First-principles data

Crystal  Space group  Case  Method  Mean outward relaxation of the nearest neighbours around the defect [angstrom]  Maximum host-atom displacement [angstrom]
monoclinic SnGe3Si2N8  #6  neutral N-site vacancy (site 1 of 8), 28-atom host supercell  GGA-PBEsol  -0.146  0.475